Calculated properties

| Compound | Symmetry | Functional | Cell volume per atom [Å³ per atom] |
|---|---|---|---|
| Cu3Pa7O19 | C2 | r2SCAN+U | 15.2 |
| triclinic YMg5Al9C10 | P1 | r2SCANh | 11.8 |
| hexagonal Al3BS2 | P63/mmc | HSE06 | 19.6 |
| cubic TaNbWMo | F-43m | r2SCAN | 16.7 |
| monoclinic PdVB5P6O26 | P2 | r2SCAN | 11.5 |
| orthorhombic LiAl2PN4 | Pmn21 | HSE06 | 9.8 |
| rhombohedral SrPt2Al | R-3m | PBEsol | 21.5 |
| rhombohedral MoOs3Si4 | R3 | r2SCAN | 13.5 |
| orthorhombic TlCuZrTe3 | Cmcm | r2SCAN | 28.9 |
| monoclinic Ru8Al4Ge3Si6 | C2/c | r2SCAN | 14.1 |
| SbAs9Cl26 | P1 | rev-vdW-DF2 | 30.3 |
| rhombohedral Ni5Al4Ge | R-3m | r2SCAN | 11.8 |
| hexagonal Tc2OsC | P-6m2 | r2SCAN | 12.0 |
| Ni7O8 | Fm-3m | r2SCAN | 9.4 |
| tetragonal CsSrBi | P4/nmm | r2SCAN | 50.6 |
| monoclinic ScHf5N5 | C2/m | r2SCAN | 12.6 |